compound, functional, remark, result
Hf16.5Zr12.9Al6.4O55.9N8.3 glass, r2SCAN+rVV10, a learned potential made the glass, average Z*(Al) 3.07 e; average Z*(Hf) 4.86 e; average Z*(N) -3.06 e; average Z*(O) -2.50 e; average Z*(Zr) 5.02 e
Si33.5Zr4.6O33.4N28.5 glass, r2SCAN+rVV10, a learned potential made the glass, average Z*(N) -2.33 e; average Z*(O) -1.98 e; average Z*(Si) 3.34 e; average Z*(Zr) 4.54 e
amorphous Si73Ge27 oxide, r2SCAN+rVV10, a learned potential made the glass; the cells have voids, average Z*(Ge) 3.18 e; average Z*(O) -1.61 e; average Z*(Si) 3.23 e
B24La15.8Si3O40N17.2 glass, r2SCAN+rVV10, a learned potential made the glass, average Z*(B) 2.07 e; average Z*(La) 4.06 e; average Z*(N) -2.37 e; average Z*(O) -2.08 e; average Z*(Si) 3.30 e
Ti16.3Nb10.4La5.9O67.4 glass, r2SCAN+rVV10, a learned potential made the glass, average Z*(La) 4.53 e; average Z*(Nb) 6.05 e; average Z*(O) -2.55 e; average Z*(Ti) 5.02 e
Hf23.4Ba14.9O61.7 glass, r2SCAN+rVV10, a learned potential made the glass, average Z*(Ba) 2.77 e; average Z*(Hf) 4.53 e; average Z*(O) -2.39 e
amorphous Nb47Ti47Si6 oxide, r2SCAN+rVV10, a learned potential made the glass, average Z*(Nb) 6.48 e; average Z*(O) -2.58 e; average Z*(Si) 4.24 e; average Z*(Ti) 5.20 e
amorphous B62La24Si7Ti7 oxide, r2SCAN+rVV10, a learned potential made the glass, average Z*(B) 2.29 e; average Z*(La) 4.07 e; average Z*(O) -1.87 e; average Z*(Si) 3.34 e; average Z*(Ti) 4.02 e
Si23.5Ca5.2Zn4.5B4.1O62.8 glass, r2SCAN+rVV10, a learned potential made the glass, average Z*(B) 2.18 e; average Z*(Ca) 2.35 e; average Z*(O) -1.66 e; average Z*(Si) 3.17 e; average Z*(Zn) 1.97 e
amorphous Si59Sr33Ca8 oxide, r2SCAN+rVV10, a learned potential made the glass, average Z*(Ca) 2.34 e; average Z*(O) -1.75 e; average Z*(Si) 3.05 e; average Z*(Sr) 2.43 e
amorphous Ge13Sb9Te71Se7, r2SCAN+rVV10, a learned potential made the glass, average Z*(Ge) 2.27 e; average Z*(Sb) 2.87 e; average Z*(Se) -2.10 e; average Z*(Te) -0.55 e
"boron-nitrogen glass (54 at.% B and 46 at.% N, ρ = 2.716 g/cm³)", r2SCAN+rVV10, a learned potential made the glass, average Z*(B) 1.89 e; average Z*(N) -2.22 e